Calculated properties

- PbSiCSn in Pmn21: r²SCAN (remark: doubtful: it includes the strain energy of another functional's geometry) ΔH_f 0.26 eV atom⁻¹